Computed values

RuZnF$_7$ (P2$_1$2$_1$2$_1$); r²SCAN+rVV10; largest atomic magnetic moment: 1.54 μ_B; net magnetization: 0.00 T; energy change from FM to the most stable non-FM ordering: -3 meV per magnetic atom
YVI5 (C2/m); r²SCAN+U+rVV10 (remark: the magnetic order is undecided); magnetic moment per atom: 0.0 μB/atom
Ta2MoN (P4/nmm); DFT (r2SCAN); ρ$_{calc}$: 14.31 g/cm^3; decomposition energy (negative if stable): 124 meV per atom; cohesion energy: 7.25 eV atom⁻¹; Fermi-level density of states: 0.59 per eV per atom
CrInO$_3$ (R3c); hybrid DFT (HSE06); computed band gap: 3.5 eV
Zn$_2$CuRu (Fm$\bar{3}$m); DFT (r2SCAN); magnetic moment per atom: 0.0 μB/atom
IrScBiO$_6$ (P$\bar{3}$1c); r²SCAN+rVV10; formation energy from the elements: -1.8 eV atom⁻¹
Co$_4$CrTi$_3$Si$_4$ (Pmc2$_1$); DFT (r2SCAN); ρ$_{calc}$: 5.97 g/cm^3; decomposition energy (negative if stable): 8 meV per atom; cohesion energy: 5.25 eV atom⁻¹; Fermi-level density of states: 0.50 per eV per atom
Rh$_4$Mn$_3$O$_{11}$H (P$\bar{6}$m2); DFT (r2SCAN); computed band gap: 0.0 eV
Os$_5$TaSc$_2$B$_2$ (P4/mbm); DFT (r2SCAN); ρ$_{calc}$: 14.91 g/cm^3; decomposition energy (negative if stable): 21 meV per atom; cohesion energy: 7.42 eV atom⁻¹; Fermi-level density of states: 0.66 per eV per atom
ZrGa$_2$NiN$_4$ (Pmmm); DFT (r2SCAN) (remark: the magnetic order is undecided); magnetic moment per atom: 0.1 μB/atom
Ni3RuSb3 (C2/m); r²SCAN+rVV10; ρ$_{calc}$: 9.44 g/cm^3; decomposition energy (negative if stable): 83 meV per atom; cohesion energy: 4.41 eV atom⁻¹; Fermi-level density of states: 0.52 per eV per atom
Co3Ga2 (P4/mmm); r²SCAN+rVV10; volume per atom: 11 Å³ per atom
BiPb$_2$TlO$_4$ (Cmm2); hybrid DFT (HSE06); computed band gap: 1.9 eV
BeB2C2 (Pm); derived from diffusion Monte Carlo on cohesion (with LDA's fixed nodes) and from the RPA on formation and cohesion (on r²SCAN's orbitals); RPA underestimate of E$_{coh}$: 0.37 eV atom⁻¹
CuTa$_2$B$_2$ (C2/m); DFT (r2SCAN); ρ$_{calc}$: 13.16 g/cm^3; decomposition energy (negative if stable): 38 meV per atom; cohesion energy: 7.11 eV atom⁻¹; Fermi-level density of states: 0.21 per eV per atom
SrCu2F6 (C2/c); DFT (r2SCAN); formation energy from the elements: -2.6 eV atom⁻¹
Mo$_2$Hf$_4$La (C2/m); DFT (r2SCAN); formation energy from the elements: 0.0 eV atom⁻¹
Zn$_2$CuO$_3$ (C2/c); DFT (r2SCAN); formation energy from the elements: -1.2 eV atom⁻¹
Nb6NiAl (Pm-3); DFT (r2SCAN); magnetic moment per atom: 0.2 μB/atom
K$_{18}$SbP$_5$ (P$\bar{6}$m2); r²SCAN+rVV10; formation energy from the elements: -0.4 eV atom⁻¹
Cu$_2$Pd$_3$La$_2$ (Cmcm); DFT (r2SCAN); K$_0$: 93 GPa
Sc$_2$MgSiSe$_6$ (P$\bar{1}$); r²SCAN+rVV10; computed band gap: 1.7 eV
OsCr$_2$CsO$_6$ (P312); r²SCAN+U (remark: the magnetic order is undecided); magnetic moment per atom: 0.3 μB/atom
RuErSr$_2$O$_6$ double perovskite; DFT (r2SCAN); K$_0$: 155 GPa